Formula; Space group; System; Functional; Anion-site hydrogen adsorption energy ΔE_ads [eV]
Ga2O9V4(10-1); C2/c, #15; -; r2SCAN+U; -0.07
Fe4Ga2O9(20-1); Cc, #9; -; r2SCAN+U; -0.87
BaCoNd2O5(013); Immm, #71; -; r2SCAN+U; 0.09
Mn2O8V3(010); Pca21, #29; on: anion; r2SCAN+U; -0.82
Ba4MnTiO8; Cmmm; (010) surface, on: anion, u: Mn 0 Ti 0; r2SCAN+U with 0 eV on Mn and 0 eV on Ti; -0.71